Computed values

Within PET-MAD (a learned potential), boron diffusing via Si⁰–Si³⁺–O at the SiO$_2$/Si(110) interface strained by -1.2% (model A, entry 34: d(Si–Si) = 2.42 Å, ∠Si–O–Si = 143°) is found to have a hop reaction energy (E$_{FS}$ − E$_{IS}$) of 0.569 eV and a migration barrier of 1.68 eV.
C diffusion via CH$_2$–Si⁴⁺–CH$_2$ (CH$_2$ on O sites) around site 30 in Si(110)/SiO$_2$ interface model D (∠Si–O–Si = 158° and 127°) was studied in PET-MAD (a learned potential), where its hop reaction energy (E$_{FS}$ − E$_{IS}$) equals 3.63 eV and its migration barrier equals 5.18 eV.
the C diffusion hop along (NH)_O–Si⁴⁺–O in Si(001)/SiO$_2$ interface model A (around site 25, ∠Si–O–Si = 148° and 114°) was studied in HSE06 (VASP, on a learned potential's structure), where its hop reaction energy (E$_{FS}$ − E$_{IS}$) equals 2.05 eV and its migration barrier equals 4.55 eV.
an O–Si(IV)–O jump of oxygen in a-SiO$_2$ (model A, site 3, ∠Si–O–Si = 119°, 126°) was studied in PET-MAD (a learned potential), where its hop reaction energy (E$_{FS}$ − E$_{IS}$) equals -0.605 eV and its migration barrier equals 1.45 eV.
Within HSE, Ge migration along the Si⁰-Si³⁺-O path at the Si(110)/SiO$_2$ interface (model D, entry 6, Si-Si bond length 2.37 Å, Si-O-Si bond angle 125°) is found to have a hop reaction energy (E$_{FS}$ − E$_{IS}$) of 0.492 eV and a migration barrier of 1.00 eV.
H hopping along Si³⁺-Si³⁺-S(for O) at a Si(110)/SiO2 interface, model H (entry 10: Si-Si 2.32 Å, Si-O-Si 122°) at +3.0% strain was studied in PET-MAD (a learned potential), where its hop reaction energy (E$_{FS}$ − E$_{IS}$) equals 0.0199 eV and its migration barrier equals 1.60 eV.
Within r2SCAN (VASP, on a learned potential's structure), Al migration along O-Si⁴⁺-O in a-SiO$_2$ under -2.5% strain (model A, around site 79, Si-O-Si angles 137° and 138°) is found to have a hop reaction energy (E$_{FS}$ − E$_{IS}$) of 0.406 eV and a migration barrier of 1.59 eV.
sulfur diffusion via the Si²⁺–O–Si⁴⁺ bridge (across site 6, ∠Si–O–Si = 136°) in Si(001)/SiO$_2$ interface model A was studied in PET-MAD (a learned potential), where its hop reaction energy (E$_{FS}$ − E$_{IS}$) equals 0.272 eV and its migration barrier equals 1.98 eV.